DFT results

Compound & Space group & Case & Functional & Average volume per atom [Å^3/atom] \\
\hline
RhNiCuAl2 & P3m1 & under 3 GPa & DFT (PBEsol) & 14 \\
ZrTiSe2S2 & P2/m & +1.5% biaxial strain in the (100) plane & r2SCAN+D3(BJ) & 23 \\
WNi8 & I4/mmm & +2.4% strain applied along the [100] axis & PET-OMat-S (machine-learned potential) & 11 \\
C2ClNO & P-1 & at 1 GPa & PET-OMAD-S+D3(BJ) (machine-learned potential) & 15 \\
Pd5Co2SiGe3 & P3m1 & - & MACE-MPA-0 (machine-learned potential) & 15 \\
Mg2Ge2P3As & Pm & - & r2SCAN meta-GGA & 23 \\
La2Cr3Si & P6_3/mmc & - & DFT (PBEsol) & 18 \\
L21 MnPd2In & - & +3% equibiaxial strain in (001) & DFT (PBEsol) & 16 \\